Calculated properties

r²SCAN on r²SCAN+rVV10 geometries run on hydroxylated w-ZnO(0001) with a bridging OH coverage of 5.6 nm⁻², surface Zn atom (bonded to 3 O, and to N of the adsorbate; 1.3 Å below the adsorbate-free surface's top heavy atom) beside intact adsorbed HNMe2, adsorption density 0.92 nm⁻² (remark: the slab has an unscreened polarization field; a bond of the surface opens) finished: ground-state q_Bader(Zn) = 1.25 e, atoms-in-molecules (AIM) charge on Zn with the core vacancy present and its charge counted = 1.84 e